First-principles data

SrCa$_{2}$Mg$_{3}$O$_{6}$ (C2/m) by DFT (r2SCAN) -> calculated VBM–CBM gap 4.64 eV